Computed values

## β-V2O(PO4) in I4_1/amd
r2SCAN meta-GGA results
Curie Weiss temperature: 331 K